Calculated properties

adsorbate-free Si(100) with buckled Si-Si dimers in a p(2×2) arrangement, N atom (bonded to 2 C and Hf, and to Si of the surface; one of 2 alike) of intact adsorbed HfCp(NMe2)3, 0.85 nm⁻² coverage by r²SCAN ΔSCF on r²SCAN+rVV10 geometries (remark: its lab check passed, but had no case like this; partly dissociated, with a bond stretched by over 18%) -> N 1s binding energy (referenced to the vacuum level of the adsorbate-free surface, calibrated to one measured line) 404.58 eV
bare Mo(110) slab, N atom (bonded to 2 C and Sn; one of 2 alike) of intact adsorbed Sn(NMe2)4, 0.89 nm⁻² coverage by PBEsol ΔSCF on r²SCAN+rVV10 geometries (remark: its lab check passed, but had no case like this; at best metastable, as a reacted form is lower) -> N 1s core-level binding energy (CLBE, Fermi-level reference, aligned to one measured peak) 397.79 eV
TiN(001)/a-Al<sub>2</sub>O<sub>3</sub>/TiN(001) MIM structure with 5.2 added oxygen atoms per nm², N atom (bonded to 5 Ti at 2.04 to 2.16 Å; 4.0 Å from the defect's centre; in the electrode's outer plane) at Y on Al's site (3.6 Å into the amorphous Al2O3 from the electrode's outer plane) in a stack by LAK ΔSCF on r²SCAN geometries (remark: atoms' shifts narrowly missed their lab check; one small model of the interface; the stack has a lower, rebuilt form; includes a wider rearrangement of the stack; atoms move off their sites) -> N 1s core-electron binding energy (CEBE) from the Fermi level, with one-line calibration to experiment 396.22 eV, N 1s core-level shift relative to the mean binding energy inside the defect-free electrode -1.02 eV
bare TiN (100) substrate, N atom (bonded to N and C, and to Ti of the surface) of intact adsorbed benzotriazole, 0.86 nm⁻² coverage by PBEsol ΔSCF on r²SCAN+rVV10 geometries (remark: its lab check passed, but had no case like this) -> N 1s core-level binding energy (CLBE, Fermi-level reference, aligned to one measured peak) 399.45 eV, N 1s relative binding energy (substrate line set to zero) 2.01 eV